DFT results

RPBE//rev-vdW-DF2 predicts that the surface step H$_2$O* + Br* → HBr* + OH* on an Mo(110) slab carrying 6.2 preadsorbed Br atoms per nm² (1.12 nm² surface supercell) (remark: the barrier may be too high, as the path starts above the reactants' lowest state; the saddle is mainly another motion than the bond's breaking) has an activation barrier from the separately adsorbed reactants of 1.66 eV, a reverse activation barrier from the separately adsorbed products of 0.53 eV and an energy of the transition state less that on the clean surface, both relative to the gas of 0.80 eV. rev-vdW-DF2//r²SCAN+rVV10 predicts that the reaction Ru(chd)(CO)3 → Ru(chd)(CO)2* + CO (Ru(chd)(CO)3 = tricarbonyl(1,3-cyclohexadiene)ruthenium) at a full inhibitor layer of (dimethylamino)trimethylsilane (bound by SiMe3(NMe2) + H* → SiC3H9* + C2H7N; 0.7 per nm²) on amorphous SiO$_2$ with a methylated surface, used as a model of SiOCH, having 2.8 Si-CH$_3$ and 1.4 OH per square nanometer (1.45 nm² surface unit cell) (remark: not checked against measurements; one patch of a glass that a learned potential made; the slab may have a lower form) has a transition-state energy (relative to the separated reactants) of 1.17 eV, an activation barrier (from the adsorbed state) of 1.75 eV and a shift of the transition-state energy by the inhibitor (inhibited less uninhibited surface, each at its best site) of 0.22 eV. HSE06 on r²SCAN geometries predicts that an O atom (bonded to 1 In, 1 Ga and 1 Zn; 2.65 Å from the defect) at an O vacancy holding two H (charge 0; as two H on metals; the missing O was bonded to 2 Ga and 1 Zn; nearest metals Ga at 1.9 Å, Zn at 2.1 Å, Ga at 2.5 Å, Ga at 3.1 Å and Zn at 3.4 Å) in amorphous InGaZnO4 (remark: such values missed their lab check; a learned potential made the glass) has a quadrupole coupling C_Q of ¹⁷O of 5.11 MHz. r²SCAN predicts that Al on Si's site next to interstitial C in diamond cubic Si (Fd-3m) (charge -1, Cs symmetry, local vibrational mode: the highest of 3) has a share of the mode's kinetic energy (on the defect's C) of 0.83, a share of the mode's kinetic energy (on a Si 1.78 Å from the defect's C) of 0.07, a share of the mode's kinetic energy (on a Si 1.75 Å from the defect's C) of 0.06, a share of the mode's kinetic energy (on a Si 1.80 Å from the defect's C) of 0.03 and an angle of the motion from a ⟨111⟩ direction (for the defect's C) of 9 degrees. rev-vdW-DF2//r²SCAN+rVV10 predicts that SiH4 adsorbed on amorphous HfO2 with 6.7 F per nm² (coverage 0.84 per nm², intact) (remark: not checked against measurements; one small patch, and a learned potential made the glass; the surface is metastable, as it has a lower form) has an adsorption energy (negative if bound) of -0.39 eV. r²SCAN + Kubo-Greenwood on PBEsol geometries gives random vacancies on the Si sublattice of ZrSi$_2$ (Cmcm, No. 63) (9% of Si sites, equivalent to 5.9 per 100 total lattice sites, no thermal vibrations, isotropic average) (remark: not checked against measurements) a residual resistivity of 203 μΩ cm and a residual resistivity per defect concentration of 35 μΩ cm per % of sites. transition-state theory on ωB97M-V//r²SCAN+rVV10 gives bis(tert-butylimido)bis(dimethylamido)molybdenum adsorbed on a full inhibitor layer of aniline (bound by aniline + OH* → C6H6N* + H2O; 4.5 per nm²) on amorphous Al$_2$O$_3$ surface with an OH density of 7.2 nm⁻² (1.11 nm² surface unit cell) (remark: not checked against measurements; crowded by its periodic images; one patch of a glass that a learned potential made; the slab has a lower form; with estimated vibrations) a log10 of the rate constant of molecular desorption in s⁻¹ (150 °C) of 9.8, a log10 of the rate constant of molecular desorption in s⁻¹ (250 °C) of 11.7 and a log10 of the rate constant of molecular desorption in s⁻¹ (350 °C) of 13.0. In the lab, MoSi2 (I4/mmm) shows a = 3.2, c = 7.861 Å (tetragonal CaC2 type). GGA-PBEsol predicts that α-MoSi$_2$ has a lattice constant a of 3.190 Å and a lattice constant c of 7.821 Å. rev-vdW-DF2 gives the reaction C6H6* + O* → cyclo[CCHCHCHCHCH]* + OH* on Ru(0001) (remark: this method missed its lab check) an activation barrier from the separately adsorbed reactants of 1.84 eV. r²SCAN+rVV10 predicts that H adsorbed on a freestanding MoS$_2$ monolayer (surface coverage 0.72 /nm²) has a net Bader charge on the adsorbate of 0.03 e, a vacuum level shift on adsorption of -0.15 eV and a magnitude of the adsorbate's Hirshfeld spin moment of 0.08 μB. RPBE//rev-vdW-DF2 predicts that atomic F adlayer on N/Ti-terminated TiN(100) (1.07 nm² surface supercell) (remark: not checked against measurements; the surface itself rearranges; at best metastable in rev-vdW-DF2; may be far too high, as forms that rebuild the surface were set aside) has a mean formation energy per adsorbate (16.8 per nm², against F2(g)) of -3.01 eV. r²SCAN+rVV10 gives a surface Ni atom (bonded to 4 Si, and to Cl of the adsorbate; 0.1 Å above the adsorbate-free surface's top heavy atom) beside reacted BCl3 (split into BCl2 (on Ni and Si) and Cl (on Si)) on bare NiSi(010), in the setting Pnma, whose b is the shortest axis (coverage 0.89 per nm²) (remark: the thin slab distorts; the surface is metastable, as it has a lower form; other products may be lower) a shortest bond length Ni-Si of 2.25 Å, a longest bond length Ni-Si of 2.34 Å and a bond length Ni-Cl (to the adsorbate) of 2.40 Å. r²SCAN+rVV10//rev-vdW-DF2 predicts that the Langmuir–Hinshelwood step NiCl* + H* → Ni* + HCl* on the Al/Ni-terminated (110) face of NiAl (remark: the same calculation in rev-vdW-DF2 missed its lab check; only an estimate, as no saddle converged; the top lies below the separated reactants or products) has an activation barrier from the separately adsorbed reactants of 1.75 eV. rev-vdW-DF2 on r²SCAN+rVV10 geometries predicts that single Re atom on free-standing ML h-BN with an B-rich 5-7 tilt grain boundary (B-B bonds, misorientation 21.8°) (remark: the same calculation in r2SCAN+rVV10 missed its lab check) has an energy relative to an adatom on the pristine sheet (at its deepest site) of -1.22 eV and an energy relative to an adatom on the pristine sheet (at the transition state for passing through) of 0.46 eV. HSE06 on r²SCAN+rVV10 geometries predicts that zinc blende Al0.75Sc0.25N with Zn on 2.08% of the cation sites and O on 2.08% of the anion sites (stress-free, one quasi-random Al35Sc12ZnN47O cell) (remark: this method missed its lab check) has a theoretical band gap (counting any defect levels) of 4.0 eV. rev-vdW-DF2 predicts that the loss of one H atom from adsorbed Hf(NH$_2$)Cl to the Hf/N-terminated HfN(100) surface, leaving Hf(NH)Cl* and H* (remark: the program warned about an electronic state; the barrier may be too low, as DFT didn't follow the whole path) has a N-H distance in the transition state (breaking bond) of 1.41 Å, a magnitude of the transition state's imaginary frequency (rigid slab) of 1316 cm-1, a net Bader charge on the adsorbate in the transition state of -0.43 e and a zero-point correction to the forward barrier of -0.16 eV.